Simulation summary

When ScMn2Pt9 (P4/mmm) is calculated with r²SCAN, the net moment is 0.8 μB/atom. When RbNa2CrO4 (I-42m) is calculated with r²SCAN+U, the net moment is 0.0 μB/atom. We ran r²SCAN on AmB4Ga3O12 (C2) and found that its net moment is 0.3 μB/atom. When LiCoPdF6 (P42nm) is calculated with r²SCAN+U, the net moment is 0.0 μB/atom. When Sc3TiCo4 (P4/mmm) is calculated with r²SCAN, the net moment is 0.2 μB/atom. We ran r²SCAN+rVV10 on AuBa4Se3 (Pm-3m) and found that its net moment is 0.1 μB/atom. We ran r²SCAN+U+rVV10 on I6Rb2SnV (Fm-3m) and found that its net moment is 0.0 μB/atom. When CoIrMnSn (F-43m) is calculated with r²SCAN, the net moment is 1.3 μB/atom. When BMnW (C2/m) is calculated with r²SCAN, the net moment is 0.0 μB/atom. We ran r²SCAN on C2FeMnSc (I-4m2) and found that its net moment is 0.5 μB/atom. When Al5Co4Ta (P4/mmm) is calculated with r²SCAN, the net moment is 0.0 μB/atom. When F8OsRb2 (Imm2) is calculated with r²SCAN, the net moment is 0.0 μB/atom. We ran r²SCAN+rVV10 on Cl8Hg2Os (C2/m) and found that its net moment is 0.0 μB/atom. We ran r²SCAN on Ba7In10 (R-3m) and found that its net moment is 0.0 μB/atom. We ran r²SCAN on V2CrB2 (P4/mbm) and found that its net moment is 0.0 μB/atom. We ran r²SCAN+U on As2FeK3O6 (P-3m1) and found that its net moment is 0.0 μB/atom.